isolated W(ads) at step B (triangular microfacet) of Ir(111)
functional: transition-state theory on r2SCAN+rVV10
remark: this method missed its lab check on barriers; the search for paths was incomplete; the adatom is metastable, as it's lower once it enters or rearranges the surface; a saddle lies slightly off the traced path
step-down hop rate per path at 25 °C: 2100 s⁻¹
step-down hop rate per path at 100 °C: 140000 s⁻¹
step-down hop rate per path at 250 °C: 1.7e+07 s⁻¹
step-down hop rate per path at 400 °C: 2.3e+08 s⁻¹